Computed values

bare Rh(111), ordered monolayer of the sulfonic acid C8H18O3S (R-SO3H → RSO3* + ½ H2, R = octyl), 4.02 molecules per nm², 1 per cell by rev-vdW-DF2 => tail gauche bond count 0 per cell, average number of bonds formed with the substrate 3 per molecule, average O(molecule)–Rh(surface) bond distance 2.22 Å
bare NiAl(110), ordered monolayer of the phosphonic acid C18H39O3P (R-PO(OH)2 → RPO3* + H2, R = octadecyl), 3.46 molecules per nm², 2 per cell by rev-vdW-DF2 (remark: the molecules pull a cation off the surface, and may etch it) => tail gauche bond count 0 per cell, average number of bonds formed with the substrate 4 per molecule, average O(molecule)–Al(surface) bond distance 1.90 Å, O–Ni adsorption bond length (O of the molecule, Ni of the surface) 2.30 Å